Calculated properties

transition-state theory with Eckart tunneling on ωB97M-V//ωB97X-D3(BJ) predicts that the gas-phase proton-transfer reaction SiF3CH3 + HF → SiF4 + CH4 (remark: this method missed its lab check on rates) has a log₁₀ of the rate coefficient in cm³ molecule⁻¹ s⁻¹ at 100 °C in the high-pressure limit of -33.7, a log₁₀ of the rate coefficient in cm³ molecule⁻¹ s⁻¹ at 200 °C in the high-pressure limit of -29.5, a log₁₀ of the rate coefficient in cm³ molecule⁻¹ s⁻¹ at 300 °C in the high-pressure limit of -26.7 and a log₁₀ of the rate coefficient in cm³ molecule⁻¹ s⁻¹ at 400 °C in the high-pressure limit of -24.7. transition-state theory with Eckart tunneling on ωB97M-V//ωB97X-D3(BJ) gives the gas-phase ligand-exchange reaction TaCl5 + Ga(CH3)3 → Ta(CH3)Cl4 + Ga(CH3)2Cl (remark: not checked against measurements; overstated, as the saddle lies below the reactants) a log₁₀ of the rate coefficient in cm³ molecule⁻¹ s⁻¹ at 100 °C in the high-pressure limit of -12.2, a log₁₀ of the rate coefficient in cm³ molecule⁻¹ s⁻¹ at 200 °C in the high-pressure limit of -12.7, a log₁₀ of the rate coefficient in cm³ molecule⁻¹ s⁻¹ at 300 °C in the high-pressure limit of -13.0 and a log₁₀ of the rate coefficient in cm³ molecule⁻¹ s⁻¹ at 400 °C in the high-pressure limit of -13.2. transition-state theory with Eckart tunneling on CCSD(T)//ωB97X-D3(BJ) predicts that the gas-phase protolysis SiBr2(NH2)2 + NH3 → SiBr(NH2)3 + HBr (remark: the same calculation in ωB97M-V missed its lab check on rates; a lower saddle may exist; its basis overbinds saddles with such heavy atoms, so the barrier is probably too low) has a log₁₀ of the rate coefficient in cm³ molecule⁻¹ s⁻¹ at 100 °C in the high-pressure limit of -14.4, a log₁₀ of the rate coefficient in cm³ molecule⁻¹ s⁻¹ at 200 °C in the high-pressure limit of -14.4, a log₁₀ of the rate coefficient in cm³ molecule⁻¹ s⁻¹ at 300 °C in the high-pressure limit of -14.3 and a log₁₀ of the rate coefficient in cm³ molecule⁻¹ s⁻¹ at 400 °C in the high-pressure limit of -14.2. transition-state theory with Eckart tunneling on CCSD(T)//ωB97X-D3(BJ) gives the gas-phase protolysis SiH(CH3)2(N(CH3)2) + H2 → SiH2(CH3)(N(CH3)2) + CH4 (remark: the same calculation in ωB97M-V missed its lab check on rates) a log₁₀ of the rate coefficient in cm³ molecule⁻¹ s⁻¹ at 100 °C in the high-pressure limit of -50.9, a log₁₀ of the rate coefficient in cm³ molecule⁻¹ s⁻¹ at 200 °C in the high-pressure limit of -43.0, a log₁₀ of the rate coefficient in cm³ molecule⁻¹ s⁻¹ at 300 °C in the high-pressure limit of -37.8 and a log₁₀ of the rate coefficient in cm³ molecule⁻¹ s⁻¹ at 400 °C in the high-pressure limit of -34.1. transition-state theory with Eckart tunneling on PW6B95-D3(BJ)//ωB97X-D3(BJ) predicts that the gas-phase ligand-exchange reaction Co(CH2CHCH2)(CO)3 + SiH2I2 → CoI(CO)3 + SiH2ICH2CHCH2 (remark: not checked against measurements; needs a change of spin, so may be far slower; another path, which needs no crossing of spins, may set the rate) has a log10 k_HPL (triplet pathway, T = 100 °C, k in cm³/molecule/s) of -27.5, a log10 k_HPL (triplet pathway, T = 200 °C, k in cm³/molecule/s) of -24.6, a log10 k_HPL (triplet pathway, T = 300 °C, k in cm³/molecule/s) of -22.7 and a log10 k_HPL (triplet pathway, T = 400 °C, k in cm³/molecule/s) of -21.4. transition-state theory with Eckart tunneling on r2SCAN-D4//ωB97X-D3(BJ) gives the gas-phase proton-transfer reaction SiHCl3 + HBr → SiBrCl3 + H2 (remark: the same calculation in ωB97M-V missed its lab check on rates) a log₁₀ of the rate coefficient in cm³ molecule⁻¹ s⁻¹ at 100 °C in the high-pressure limit of -34.8, a log₁₀ of the rate coefficient in cm³ molecule⁻¹ s⁻¹ at 200 °C in the high-pressure limit of -30.2, a log₁₀ of the rate coefficient in cm³ molecule⁻¹ s⁻¹ at 300 °C in the high-pressure limit of -27.2 and a log₁₀ of the rate coefficient in cm³ molecule⁻¹ s⁻¹ at 400 °C in the high-pressure limit of -25.0. transition-state theory with Eckart tunneling on PW6B95-D3(BJ)//ωB97X-D3(BJ) predicts that the gas-phase abstraction Mo((CH3)3CN)2(N(CH3)2)2 + OH → Mo(CH3C(CH2)(CH3)N)((CH3)3CN)(N(CH3)2)2 + H2O (remark: not checked against measurements; overstated, as the saddle lies below the reactants) has a log₁₀ of the rate coefficient in cm³ molecule⁻¹ s⁻¹ at 100 °C in the high-pressure limit of -11.3, a log₁₀ of the rate coefficient in cm³ molecule⁻¹ s⁻¹ at 200 °C in the high-pressure limit of -11.8, a log₁₀ of the rate coefficient in cm³ molecule⁻¹ s⁻¹ at 300 °C in the high-pressure limit of -12.1 and a log₁₀ of the rate coefficient in cm³ molecule⁻¹ s⁻¹ at 400 °C in the high-pressure limit of -12.3. transition-state theory with Eckart tunneling on ωB97M-V//ωB97X-D3(BJ) gives gas-phase SiH4 activation by RhH(PF3)3 through oxidative addition to yield RhH2(SiH3)(PF3)3 (remark: this method missed its lab check on rates; a far lower saddle may exist; overstated, as the saddle lies below the reactants; may be far slower at low pressure) a log₁₀ of the rate coefficient in cm³ molecule⁻¹ s⁻¹ at 100 °C in the high-pressure limit of -9.5, a log₁₀ of the rate coefficient in cm³ molecule⁻¹ s⁻¹ at 200 °C in the high-pressure limit of -9.9, a log₁₀ of the rate coefficient in cm³ molecule⁻¹ s⁻¹ at 300 °C in the high-pressure limit of -10.5 and a log₁₀ of the rate coefficient in cm³ molecule⁻¹ s⁻¹ at 400 °C in the high-pressure limit of -10.9. transition-state theory with Eckart tunneling on PW6B95-D3(BJ)//ωB97X-D3(BJ) predicts that the gas-phase proton-transfer reaction TiF4 + CH3CH2OH → Ti(CH3CH2O)F3 + HF (remark: the same calculation in ωB97M-V missed its lab check on rates) has a log₁₀ of the rate coefficient in cm³ molecule⁻¹ s⁻¹ at 100 °C in the high-pressure limit of -16.9, a log₁₀ of the rate coefficient in cm³ molecule⁻¹ s⁻¹ at 200 °C in the high-pressure limit of -16.3, a log₁₀ of the rate coefficient in cm³ molecule⁻¹ s⁻¹ at 300 °C in the high-pressure limit of -15.9 and a log₁₀ of the rate coefficient in cm³ molecule⁻¹ s⁻¹ at 400 °C in the high-pressure limit of -15.7. transition-state theory with Eckart tunneling on PBE0-D3(BJ)//ωB97X-D3(BJ) predicts that the gas-phase proton-transfer reaction RuCl4 + HCOOH → Ru(HCOO)Cl3 + HCl (remark: the same calculation in ωB97M-V missed its lab check on rates; a ground state's spin is unsure; needs a change of spin, so may be far slower; another path, which needs no crossing of spins, may set the rate) has a log10 k_HPL (triplet pathway, T = 100 °C, k in cm³/molecule/s) of -16.5, a log10 k_HPL (triplet pathway, T = 200 °C, k in cm³/molecule/s) of -15.9, a log10 k_HPL (triplet pathway, T = 300 °C, k in cm³/molecule/s) of -15.4 and a log10 k_HPL (triplet pathway, T = 400 °C, k in cm³/molecule/s) of -15.0.